{"formula": "(0001) Al0.25Ga0.75N capped with Al2O3", "case": "O atom (bonded to 3 Al at 1.86 to 1.91 Å; 2.4 Å from the defect's centre; 1.3 Å into the amorphous Al2O3 from the interface at the N face (000-1) of Al0.25Ga0.75N) at an O vacancy (charge +2; 3.2 Å into the amorphous Al2O3 from the interface at the N face (000-1) of Al0.25Ga0.75N) in a stack", "xc": "HSE06", "remark": "one small model of the interface; the glass has partly ordered; includes a wider rearrangement of the stack; atoms move off their sites", "intrinsic-atomic-orbital (IAO) charge of O (ground state) [e]": -0.87}
{"formula": "Mo ad-cluster of 5 atoms on Cu(100)", "case": "best structure from the search, no reaction with the substrate", "xc": "r²SCAN+rVV10", "remark": "this method missed its lab check; rests on an intact structure that is metastable against reacting with the surface", "binding energy per atom against isolated adatoms (positive if bound) [eV]": 1.48, "energy to detach one atom as an isolated adatom [eV]": 1.17, "energy per atom relative to the bulk metal [eV]": 1.84, "binding energy per atom against free atoms (positive if bound) [eV]": 4.15, "energy to split into adsorbed clusters of 3 and 2 atoms [eV]": 1.54}
{"formula": "perovskite phase of SrTiO3", "case": "(110) film clamped to the lattice of LaNiO3, space group Imm2", "xc": "HSE06 on r²SCAN+rVV10 geometries", "remark": "not checked against measurements", "computed band gap [eV]": 3.5}
{"formula": "dissociation of adsorbed CH3NH2 into adsorbed CH2NH2 and H on Ni/Si-terminated NiSi(010) (b < a < c setting)", "xc": "harmonic transition-state theory on RPBE//rev-vdW-DF2", "log10 of the forward rate constant in s⁻¹ (200 °C)": -2.3, "log10 of the forward rate constant in s⁻¹ (300 °C)": 0.2, "log10 of the forward rate constant in s⁻¹ (400 °C)": 2.0, "log10 of the backward rate constant in s⁻¹ (300 °C, per site at unit coverages)": -1.3, "log10 of the reaction probability per collision from the gas (300 °C)": -10.8}
{"formula": "an N vacancy with added F near the interface of Si3N4 on Si(001)", "case": "0.1 Å into the Si from interface 1", "xc": "HISS", "remark": "one site in one model; the same calculation in HSE06 missed its lab check", "transition level above valence band of Si (+2/+1) [eV]": 0.20, "transition level above valence band of Si (+1/0) [eV]": 0.37}
{"formula": "an O vacancy holding one H in amorphous Ga-Zn oxide (Ga:Zn = 1:1)", "xc": "HSE06", "remark": "a learned potential made the glass; not checked against measurements; leaves out levels buried in the valence band; some of its traps are shallow in r2SCAN, and may ionise in a larger cell", "standard deviation over sites of the filled Kohn-Sham defect level (charge -1) [eV]": 0.51}
{"formula": "amorphous SiO2 surface with a coverage of 4.1 OH/nm²", "case": "etch step (*O)3SiF + NH3(g) → (*O)2SiF(NH2) + *OH (NH3 breaking the Si-O back bond), cleavage of the 1.61 Å bond of the Si initially coordinated by F at 1.58 Å and O at 1.60, 1.61 and 1.63 Å, cell area 1.45 nm²", "xc": "rev-vdW-DF2//r²SCAN+rVV10", "remark": "not checked against measurements; one patch of a glass that a learned potential made; one site of one small amorphous model; the reference surface relaxed to a lower form; the surface is metastable, as it has a lower form", "adsorption energy before reaction (negative if bound) [eV]": -0.70, "reaction energy (from the separated reactants to the product) [eV]": -0.70, "reaction energy (from the separated reactants to the product, at the best site found) [eV]": -0.76}
{"formula": "ligand redistribution Pt(CH3)2(CO)2(g) + SiH2Cl2(g) → Pt(CH3)Cl(CO)2(g) + SiH2ClCH3(g)", "xc": "transition-state theory with Eckart tunneling on r²SCAN-D4//ωB97X-D3(BJ)", "remark": "not checked against measurements; part of the path wasn't followed, so the barrier may be higher", "log10 of the rate constant in cm³ molecule⁻¹ s⁻¹ (100 °C, high-pressure limit)": -40.2, "log10 of the rate constant in cm³ molecule⁻¹ s⁻¹ (200 °C, high-pressure limit)": -35.1, "log10 of the rate constant in cm³ molecule⁻¹ s⁻¹ (300 °C, high-pressure limit)": -31.7, "log10 of the rate constant in cm³ molecule⁻¹ s⁻¹ (400 °C, high-pressure limit)": -29.3}
{"formula": "gaseous SiH3CH2SiH2Me", "case": "name: 1,3-disilabutane", "xc": "r²SCAN-D4//ωB97X-D3(BJ)", "adiabatic ionization energy [eV]": 9.33}
{"formula": "gas-phase dissociative electron attachment e⁻ + CH2tBu → tBu⁻ + CH2", "case": "parent molecule: neopentyl radical", "xc": "PBE0-D3(BJ)//ωB97X-D3(BJ)", "remark": "not checked against measurements", "thermochemical threshold energy at 0 K [eV]": 4.15}
{"formula": "tetragonal (P42/nmc) HfO2 with Nd on 6.25% of the cation sites and compensating vacancies on 1.56% of the O sites", "case": "clamped to the polar phase's (001) plane at -2% biaxial strain, in its own lowest orientation, one quasi-random Hf30Nd2O63 cell", "xc": "PBEsol", "remark": "not checked against measurements; the tetragonal cell is distorted, and is tetragonal only on average", "mean optical permittivity": 5.13}
{"formula": "P21/c HfO2 with 6.25% of the cations replaced by Gd, charge-balanced by O vacancies at 1.56% site concentration", "case": "on a (111) polar-phase template at +2% epitaxial strain, in its own energetically favored orientation, one Hf30Gd2O63 quasirandom configuration", "xc": "r²SCAN+rVV10", "mean Born effective charge of Gd [e]": 3.95, "mean Born effective charge of Hf [e]": 5.13, "mean Born effective charge of O [e]": -2.57}